Calculated properties

crystal	system	theory	remark	result
Hdmap adsorbed on Ni(111)	Hdmap: 1-dimethylamino-2-propanol	rev-vdW-DF2	-	shortest adsorbate-to-substrate N–Ni bond distance 2.14 Å; d_C–C of the adsorbed species 1.52 Å; d_C–O of the adsorbed species 1.43 Å; longest C–N bond in the adsorbed species 1.50 Å
N$_2$O on clean NiAl(110)	coverage 1.08 × 10¹⁴ cm⁻², molecular state	r2SCAN+rVV10	at best metastable, as a reacted form is lower in r2SCAN+rVV10	shortest N(adsorbate)-Ni(surface) bond length 1.92 Å; shortest N(adsorbate)-Al(surface) bond length 1.89 Å; shortest O(adsorbate)-Al(surface) bond length 1.82 Å; largest adsorption-induced change in N-O bond length 0.191 Å; largest change in N-N bond length on adsorption 0.168 Å